Calculated properties

Sn₅SiO₁₂ [Cm, monoclinic]; HSE06 hybrid DFT; me*: 0.34 m0
Ti₂HgCl₄ [C2/m, monoclinic]; LDA (VWN) (remark: doubtful: the gap is so narrow that the bands may be inverted); me*: 1.39 m0
titanium orthosilicate [P6₃mc, hexagonal]; PBEsol+U; me*: 3.25 m0
Mg₅Se₃Te₂ [Imm2, orthorhombic]; mBJ; me*: 0.25 m0
Be₂Zn₂Se₃Te [R3m, rhombohedral]; mTASK; me*: 0.24 m0
HgZn₂Te₃ [Imm2, orthorhombic]; r2SCAN meta-GGA; me*: 0.07 m0
Ba₂HfMnO₆ [Fm3̄m, cubic]; DFT (PBEsol) (remark: not the ground state; doubtful); me*: 0.86 m0
Sr2SeH2 [P-3m1]; WC; me*: 0.55 m0
KCaBN₂ [I4̄m2, tetragonal]; DFT-LDA; me*: 0.51 m0
KLi2SbSe2S2 [Fmm2]; r2SCAN meta-GGA; me*: 0.64 m0
Cd₅ZnS₅Te [Cm, monoclinic]; HSE06 hybrid DFT; me*: 0.13 m0
HfZr3O8 [P1]; r²SCAN+D3(BJ); me*: 1.54 m0